Nb2Ni2Pt [P4/mbm] by r2SCAN → colour CIELAB (L*) 79, colour CIELAB (a*) -2, colour CIELAB (b*) -4, colour CIELAB (C*) 5
Ba2Pd17 [R-3m] by r2SCAN → colour CIELAB (L*) 80, colour CIELAB (a*) 1, colour CIELAB (b*) 6, colour CIELAB (C*) 6
Au2Sr [I41/amd] by r2SCAN → colour CIELAB (L*) 75, colour CIELAB (a*) -5, colour CIELAB (b*) -3, colour CIELAB (C*) 6
Li2RhSi2 [R-3m] by r2SCAN → colour CIELAB (L*) 73, colour CIELAB (a*) -4, colour CIELAB (b*) 5, colour CIELAB (C*) 7
CaAuIn6 [P4/mmm] by r2SCAN → colour CIELAB (L*) 86, colour CIELAB (a*) -1, colour CIELAB (b*) -2, colour CIELAB (C*) 3
In3IrPtY3 [P-6] by r2SCAN → colour CIELAB (L*) 79, colour CIELAB (a*) 0.00, colour CIELAB (b*) 4, colour CIELAB (C*) 4
GaPtV4 [Cmc21] by r2SCAN → colour CIELAB (L*) 81, colour CIELAB (a*) 2, colour CIELAB (b*) 1, colour CIELAB (C*) 2
MgPdRhSn [F-43m] by r2SCAN → colour CIELAB (L*) 69, colour CIELAB (a*) -1, colour CIELAB (b*) 10, colour CIELAB (C*) 10